an O dangling bond (backed by three Hf) with F in place of the O near the interface of amorphous HfO2 on monolayer MoS2 (1.5 Å into the amorphous HfO2 from interface 2) was studied in r²SCAN+rVV10 (remark: one site in one model; not checked against measurements), where its passivation reaction energy (negative if exothermic) exchanging atoms with F2 molecules and O2 molecules (Fermi level at mid-gap of monolayer MoS2) equals -2.69 eV.